Calculated properties

crystal  symmetry  system  method  remark  result
triclinic PtFe2Ni3  P1  -  DFT (PBEsol)  -  total magnetic moment per atom 1.3 μ_B/atom
tetragonal Ni3Ge  I4/mmm  (100)-oriented surface, thickness t = 7.2 Å  DFT (PBEsol)  -  surface energy γ 2.2 J m-2
LiO  Pnma  (010) surface, 9.8 Å film  HSE12s  -  ionization energy 6.5 eV
Mn2Co  I41/amd  (001) surface, 5.2 Å film  hybrid DFT (HSE06)  not the ground state; doubtful  WF 3.7 eV
BaAgSn  P4/nmm  (100) surface, 7.3 Å film  BEEF-vdW  doubtful: it includes the strain energy of another functional's geometry  surface energy γ 0.6 J m-2
orthorhombic GaAlB4  Immm  -  PET-OMAD-S (machine-learned potential)  -  volume per atom 9 A^3/atom
Sm2O2S  P-3m1  -  hybrid DFT (HSE06)  -  total magnetic moment per atom 2.0 μ_B/atom
orthorhombic Zn3AgBa4  Pmm2  neutral point defect V_Ag, 32-atom supercell, elemental reference states  DFT (PBEsol)  doubtful: it relaxed to a cell whose proportions differ from the given one's by over 8%  formation energy E_f 0.8 eV
tetragonal Sn3Ru4Sc  I4/mmm  -  hybrid DFT (HSE06)  doubtful  DOS near EF (about ±0.4 eV) 0.176 states/eV per atom
monoclinic NbZr3Si4C8  Pm  point defect P_C (site 1 of 8), 1-in-16 replacement  DFT (PBEsol)  -  substitution energy 0.9 eV
tetragonal Fe3Al (triiron aluminide)  I4/mmm  (100)-oriented surface, thickness t = 4.0 Å  HISS  -  max. atomic spin moment ms 3.107 μB
Al7P4Sb3  R3  neutral Sb vacancy, 42-atom cell  DFT (r2SCAN)  -  net μ_spin per cell 1 μB; max. atomic spin moment ms 0.124 μB